## NiPtTe<sub>2</sub> (R3m), Te<sub>i</sub><sup>0</sup>, 28-atom cell
DFT-PBE results
DOS within ~0.4 eV of E<sub>F</sub>: 0.502 states/eV per atom

## zinc-blende SnGe, V<sub>Sn</sub><sup>0</sup>, 32-atom cell
DFT-PBE results
DOS within ~0.4 eV of E<sub>F</sub>: 0.326 states/eV per atom

## Ta<sub>3</sub>Hf<sub>3</sub>BC<sub>5</sub> (P1), O<sub>C</sub> (site 1 of 5), 1 in 15
DFT-PBE results
DOS within ~0.4 eV of E<sub>F</sub>: 0.255 states/eV per atom

## CdAu (R-3m)
AM05 results
DOS within ~0.4 eV of E<sub>F</sub>: 0.293 states/eV per atom

## GaBPAs (R3m), Si substituting for As, 1 in 7
DFT-PBEsol results
DOS within ~0.4 eV of E<sub>F</sub>: 0.130 states/eV per atom

## Si<sub>9</sub>C (R3m), B<sub>C</sub>, 1 in 4
DFT (r2SCAN) results
DOS within ~0.4 eV of E<sub>F</sub>: 0.083 states/eV per atom

## Co3RhAg2Cu2 (P1)
DFT-PBEsol results
DOS within ~0.4 eV of E<sub>F</sub>: 0.958 states/eV per atom
spin polarisation in the vicinity of the Fermi level: -56.30 %
maximum atom-resolved spin moment: 1.734 μB
ΔE<sub>mix</sub> vs. Cm Co<sub>2</sub>AgCu and Cm Rh<sub>2</sub>AgCu: -11.27 meV atom⁻¹

## Fe3Co3IrIn (Pmmm)
DFT (r2SCAN) results
DOS within ~0.4 eV of E<sub>F</sub>: 0.312 states/eV per atom
spin polarisation in the vicinity of the Fermi level: -5.26 %
maximum atom-resolved spin moment: 3.172 μB